Calculated properties

## slab model of the orthorhombic Pca21 ZrO₂ (011) surface (free-standing, 8 cation layers), polar c axis, -3% in-plane biaxial strain, unpassivated
PBEsol on r2SCAN+rVV10 geometries results
remark: not checked against measurements; includes the effect of the field from its faces' net charge; it may have no barrier to the lower form; only metastable
(E_slab − N·E_bulk)/(2A), with E_bulk at the same strain as the slab: 1.915 J m⁻²
energy relative to the unstrained bulk monoclinic (P21/c) phase: 640.4 meV per cation